Calculated properties

ringwoodite (Mg2SiO4) was studied in evGW0 from r2SCAN, where its minimum direct band gap (evGW0) equals 9.00 eV. Experimentally, Mg2SiO4 (forsterite, Pnma) has a band gap of 8.7 eV (300 K, normal-incidence specular reflectance).

The (310) surface of Hf4ZrC4 in I4/m was studied in r2SCAN, where its workfunction equals 3.45 eV.